Calculated properties

formula  case  functional  result
TS2 for W–O bond cleavage in WO2(OH)-OWO2OH (WO3 cluster model) by aqueous HF2⁻  1 further explicit water, etchant at 1 mol/L, a path on which the metal first binds the new group; at this point: W-F forms and H transfer  ωB97M-V/SMD//B3LYP-D4  WBI of the W–O bond to the leaving group 0.29; intrinsic atomic orbital partial charge on the central tungsten atom 2.09 e; charge of the departing O atom in the intrinsic atomic orbital basis -0.81 e; Wiberg index for the partially formed W-F bond 0.17
second transition state for W–O bond cleavage in WO2(OH)-OWO2OH (WO3 cluster model) by H3PO4 in aqueous solution  no further explicit waters, etchant at 1 mol/L, a path on which the metal first binds the new group; at this point: W-O forms  ωB97M-V/SMD//B3LYP-D4  WBI of the W–O bond to the leaving group 0.74; intrinsic atomic orbital partial charge on the central tungsten atom 2.08 e; charge of the departing O atom in the intrinsic atomic orbital basis -0.78 e; Wiberg index for the partially formed W-O bond 0.08